We ran PBE0 on HfSiO4 (P-421m) and found that its theoretical band gap is 5.6 eV. Measurements on HfSiO4 (amorphous) find a band gap of 6.0 eV.